{"formula": "o-hafnium oxide", "sg": "#29", "case": "yttrium atom occupying a hafnium lattice site next to a titanium atom occupying a hafnium lattice site, charge 0, spin 1/2, about C1 symmetry, nucleus: Hf with 7 O at 2.04 to 2.22 Å, 3.19 Å from the atom with the most spin", "xc": "HSE06", "remark": "hardly checked against measurements for such a metal; a lower, rearranged state exists; the electron may be partly the host's own; the isotropic part lacks core polarization", "smallest-magnitude principal value of the ¹⁷⁷Hf hyperfine tensor [MHz]": -5.12, "¹⁷⁷Hf A-tensor eigenvalue of intermediate magnitude [MHz]": -5.45, "largest-magnitude principal value of the ¹⁷⁷Hf hyperfine tensor [MHz]": -5.87}